We ran WC on ordered Sr0.5Ca0.5CO3 (Pmc21, no. 26) and found that its calculated largest eigenvalue gap in the neighborhood of the Fermi level is 4.676 eV and its calculated E_LUMO − E_HOMO is 4.676 eV.